| formula | space group | case | theory | calculated VBM–CBM gap [eV] |
|---|---|---|---|---|
| LuTl2InCl6 | R3 | on the lattice of ScTl2InCl6 | AM05 | 3.45 |